Calculated properties

Formula, Functional, Remark, Result
Pnma SrCaSi(100)/P-3m1 Nd2O3(0001) heterostructure, r²SCAN+rVV10 with HSE06 band edges, 4f levels left out, valence band offset of SrCaSi with respect to Nd2O3 3.64 eV; conduction band offset of SrCaSi with respect to Nd2O3 -0.79 eV
Fdd2 Au2O3(100)/P-3m1 HfSe2(0001) heterostructure, r²SCAN+rVV10 with HSE06 band edges, -, valence band offset of Au2O3 with respect to HfSe2 -0.66 eV; conduction band offset of Au2O3 with respect to HfSe2 0.84 eV